Computed values

With PET-MAD-S 1.6+D3(BJ) (machine-learned potential), we obtain for rhombohedral ScFrSe2 [R-3m, No. 166] an E_form of -1.8 eV/atom.

With PBEsol, we obtain for monoclinic AlGa3N2Sb2 [Cm, No. 8] an E_form of -0.2 eV/atom.

With PBEsol, we obtain for LaZn4Pd [F-43m] an E_form of -0.3 eV/atom.

Calculations on cubic Mo4ZrSc [F-43m, No. 216] with PET-MAD-S 1.6 (machine-learned potential) yield an E_form of -0.1 eV/atom.

Calculations on SbGaSSe2 [R3m] with optB88-vdW yield an E_form of -0.4 eV/atom.

Calculations on monoclinic In2Sb2SeSTe4 [Cm, No. 8] with r2SCAN+D4 yield an E_form of -0.4 eV/atom.

Calculations on NaBaLaWO6 [F-43m] with MS1 yield an E_form of -2.7 eV/atom.

Calculations on trigonal AlIn2Sc3N6 [P-3m1, No. 164] with r2SCAN yield an E_form of -1.2 eV/atom.